Within PET-OMAD-S (machine-learned potential), Sc2In4Te5S3 (space group Pm) (remark: doubtful: it includes the strain energy of another functional's geometry) is found to have an energy of mixing from ScIn2Te4 and ScIn2S4 in the R-3m structure of 17.28 meV/atom.